According to DFT (PBEsol), Ta$_{6}$SnSb (space group #200) (remark: doubtful: the cell and its end members may not have kept one structure) has an energy of mixing from Ta3Sb and Ta3Sn in the Pm-3n structure of -4.452 meV/atom.